crystal & symmetry & functional & intrinsic coercive electric field Ec [MV/cm] \\
\hline
Zn3FeTi4O12 & R3 & a switching path (energies and Berry phases in r2SCAN) & 164.9 \\